Calculated properties

| Compound | System | Method | Remark | Segregation energy from a substitutional site in bulk Cu (negative if bound) (most stable site) [eV] |
|---|---|---|---|---|
| grain-boundary Ag in fcc Cu (Σ27 symmetric tilt, (115) plane, [1-10] axis) | areal solute density 1/1.00 nm⁻² | RPBE | the same calculation in r2SCAN missed its lab check | -0.41 |